Computed values

formula, symmetry, case, functional, remark, calculated VBM–CBM gap [eV]
SNF, P-421c, at 3 GPa, HSE06+D3(BJ), -, 4.7
Ag2VPO6, C2/m, -, M06-SX, -, 4.0
CCl3F, Pnma, -, HSE06+D3(BJ), -, 6.5
LiCrO2, C2/m, +1.5% biaxial strain in the (001) plane, HSE, -, 4.7
NaAlSiO4, I-4, I-4 order with 100% unlike pairs, r²SCANh, -, 6.5
Cu4In2Al2S6TeSe, P1, -, r²SCAN0, -, 2.8
BaSrGe2Se4, P2/m, on the lattice of BaSrSn2Se4, GGA-PBEsol, -, 1.2
TaNbPd6, P-6m2, -1% biaxial strain in the (11-20) plane, HSE, -, 0.0
C5H12N2S, P2_1/c, at 1 GPa, HSEsol, -, 5.0
Mo2Ir3Ni3, P-6m2, -, r²SCAN-L, -, 0.0
Zr2Ir3CuSi4, P-4m2, -, optPBE-vdW, -, 0.0
Ca3SiO5, I4/mcm, -, DFT-LDA, -, 4.0
Hg4Cu3, I4/mmm, -, HISS, doubtful: it relaxed to a cell whose proportions differ from the given one's by over 8%, 0.0
LiYI4, C2/m, -, rev-vdW-DF2, -, 1.1
Pb5ZnSe6, C2/m, +1% uniaxial strain along [001], vdW-DF2, -, 0.8
CdPb2ZnO4, Imm2, -, HSE, -, 2.4
Co3Pt5, Pmm2, on the lattice of Co3Ni5, HSE, -, 0.0
CH7N7O4, Pc, +3.6% biaxial strain in the (001) plane, HLE16, -, 2.6
Pt3Al, Pm-3m, -0.8% biaxial strain in the (110) plane, vdW-DF3-opt2, -, 0.0
In3Al2GaN5Sb, Cm, -, HSE, -, 0.0
Y2GaAlN4, C2/m, -0.5% uniaxial strain along [010], HSE, -, 2.2
O, I4/mmm, "at 4 GPa, started as I4/mmm", r²SCAN+rVV10, -, 0.0
BaPdSiGe2, I4mm, "+2.25% biaxial strain in the (001) plane, other dimensions held", DFT-LDA, -, 0.0
Fe3B, I-42m, +1.5% biaxial strain in the (001) plane, HSE, -, 0.0